DFT results

crystal & case & functional & remark & quadrupole coupling C_Q of ⁷¹Ga [MHz] \\
\hline
non-crystalline InGaZnO4 & Ga atom (bonded to 4 O; 3.80 Å from the defect) at an O vacancy (charge +2; the missing O was bonded to 2 Ga and 1 Zn; nearest metals Ga at 1.6 Å, Zn at 1.9 Å, Zn at 2.5 Å, Ga at 2.8 Å and Zn at 3.1 Å) & HSE06 on r2SCAN geometries & such values missed their lab check; a learned potential made the glass; includes a lasting rearrangement of the glass & 15.2 \\